SiH2(NMe2)2 adsorbed on α-cristobalite SiO2(101) with 2.4 OSiMe3 and 2.4 OH per nm² (0.61 intact molecules per nm²) was studied in rev-vdW-DF2//r²SCAN+rVV10 (remark: not checked against measurements; distant slab atoms move, so it may depend on the cell's size; one of several forms of this termination), where its ΔE_ads (negative means binding) equals -0.59 eV.

Hf(NMe2)4 adsorbed on hydroxylated monoclinic HfO2(001), with 7.6 bridging OH per nm² (0.95 intact molecules per nm²) was studied in rev-vdW-DF2//r²SCAN+rVV10 (remark: not checked against measurements; at best metastable, as a reacted form is lower in r2SCAN+rVV10), where its ΔE_ads (negative means binding) equals -1.74 eV.

Within RPBE-D3//r²SCAN+rVV10, SiF2 on mono-H-terminated Si(100)-(2×1), both dimer atoms carrying one H each (0.85 intact molecules per nm²) (remark: not checked against measurements; at best metastable, as a reacted form is lower in r2SCAN+rVV10) is found to have a ΔE_ads (negative means binding) of -0.19 eV.

NH3 adsorbed on Mo(321) with an F precoverage of 7.2 nm⁻² (slab area 1.11 × 10⁻¹⁴ cm² per cell) was studied in rev-vdW-DF2 (remark: this method missed its lab check on clean surfaces), where its binding energy to the surface (negative if bound) equals -1.35 eV and its ΔE_ads relative to the clean surface (positive = weaker adsorption) equals -0.16 eV.

Within r²SCAN+rVV10//rev-vdW-DF2, NHNH adsorbed on Ru(0001) with an O precoverage of 11.8 nm⁻² (slab area 1.02 × 10⁻¹⁴ cm² per cell) (remark: the same calculation in rev-vdW-DF2 missed its lab check on clean surfaces) is found to have a binding energy to the surface (negative if bound) of -1.70 eV and a ΔE_ads relative to the clean surface (positive = weaker adsorption) of 1.17 eV.

Within HSE06-D3//r²SCAN+rVV10, SiI4 adsorbed on amorphous Al2O3 with 7.2 OH per nm² (coverage 0.90 per nm², intact) (remark: not checked against measurements; one small patch, and a learned potential made the glass; the surface is metastable, as it has a lower form; at best metastable, as a reacted form is lower in r2SCAN+rVV10) is found to have a ΔE_ads (negative means binding) of -1.10 eV.